Calculated properties

PET-MAD-S 1.6 (machine-learned potential) run on ordered Sr0.25Ca0.75Te0.5S0.5 in Cmmm, orthorhombic finished: transverse speed of sound in a polycrystal = 2.850 km/s, elastic Debye temperature = 305.6 K
r²SCAN run on Si3CO8 in P1 finished: transverse speed of sound in a polycrystal = 3.477 km/s, elastic Debye temperature = 480.9 K